First-principles data

Cr on W's site beside a vacancy of S in free-standing monolayer 2H-WS2 / rev-vdW-DF2 / most stable charge with Fermi level in mid gap: 0.00 e
CsCl-type RuSi(110) / 4 atomic planes of hcp Ru(0001) / CsCl-type RuSi(110) junction, ordered bottom → top, 8:15:8 lateral supercell, strained ≤1.1%, close-packed directions in parallel / r²SCAN (remark: an idealized interface) / net Bader charge per area of the lower RuSi: 1.1 e/nm² / net Bader charge per area of the Ru: -2.2 e/nm² / net Bader charge per area of the upper RuSi: 1.1 e/nm²
tetragonal ZrO₂ (P42/nmc), polar-phase (101) in-plane lattice, ε_∥ = +1%, this phase in its lowest-energy epitaxial orientation / LDA (remark: not checked against measurements) / mean optical permittivity: 5.58
alpha-aluminum(III) oxide (R3̄c, rhombohedral), defect pair of nitrogen incorporated on the oxygen sublattice and fluorine incorporated on the oxygen sublattice, charge 0, atom: N with 4 Al at 1.83 to 1.88 Å, part of the defect / HSE06 ΔSCF on r²SCAN geometries (remark: such values missed their lab check) / core-level N 1s binding-energy shift (relative to N on O's site at charge -1): 0.79 eV